Simulation summary

amorphous HfO2 with 6.7×10¹⁴ OH/cm², reaction O-H* + MoCp2H2 → O-MoH2(C5H5)* + CpH (MoCp2H2 = bis(cyclopentadienyl)dihydridomolybdenum), 1.19 nm² surface unit cell | ωB97M-V//r²SCAN+rVV10 (remark: not checked against measurements; one patch of a glass that a learned potential made) | reaction energy from the separated reactants to the adsorbed products 0.40 eV | net reaction energy with reactants and products at infinite separation and the surface annealed 0.69 eV